DFT results

Σ57 (445)[1-10] symmetric tilt grain boundary in fcc Ir | PBEsol + Landauer transport (remark: the same calculation in r2SCAN missed its lab check) | specific resistance: 0.388 fΩ m² | mean electron reflection probability: 42.8 % | Landauer conductance per area: 1.104 ×10¹⁵ S/m²
bcc tungsten (110) junction containing 12.3 fluorine atoms per square nanometre at the interface, listed from the bottom up, close-packed rows parallel | PBEsol+SOC + Landauer transport (remark: the same calculation in r2SCAN missed its lab check on sharp joins of pure metals; an idealized interface) | specific resistance: 3.52 fΩ m² | mean electron reflection probability: 72.4 % | Landauer conductance per area: 0.2058 ×10¹⁵ S/m²